Simulation summary

rhombohedral CdZnS2 in R3m, No. 160 / r2SCAN / lattice parameter along the a axis: 3.965 angstrom / c: 39.44 angstrom / calculated density: 4.490 g/cm³ / mean nearest-neighbour (NN) spacing: 2.402 angstrom
trigonal Pb2Sn2CdTe5 in P3m1, No. 156 / LDA / hole eff. mass (directional harmonic avg.): 0.529 m0